PW91 run on Fe2Co7Ni in No. 156 finished: magnetic moment = 1.7 μ_B/atom
HSE06@PBE run on 3R-WS2 in R3m, +1% biaxial strain in the (10-10) plane finished: calculated band gap Eg = 1.4 eV [measured: unstrained WS2 (3R, R3m): optical gap = 2.07 eV]
MACE-MPA-0+D3(BJ) (machine-learned potential) run on Sc2InGaS6 in P-3m1 finished: mean atomic volume = 22 Å^3/atom
GW (G0W0@PBE) run on zinc-blende SiC, +1% biaxial strain in the (111) plane finished: calculated direct gap Eg,dir = 5.461 eV [measured: unstrained SiC (3C, F-43m): smallest direct gap = 6.0 eV (298 K)]
MACE-MPA-0 (machine-learned potential) run on Cd4SeTe3 in No. 156, -1% biaxial strain in the (0001) plane finished: E_strain = 1.469 meV per atom, mean biaxial stress (tension positive) = -0.676 GPa
optB88-vdW run on CuIn in No. 221 (remark: doubtful: it includes the strain energy of another functional's geometry) finished: formation energy per atom = 0.2 eV per atom
LDA run on Pb2SnTiO6 in No. 123 finished: formation energy per atom = -2.2 eV per atom
SCAN run on Nb, at 6 GPa finished: DOS within ~0.2 eV of EF = 1.414 states/eV per atom, mean magnitude of the group velocity on the Fermi surface = 5.991 10⁵ m/s